DFT results

Li3VSSe3 (R3m); r²SCAN; lowest ω_opt(Γ) (< 0 if imaginary): 48.54 cm-1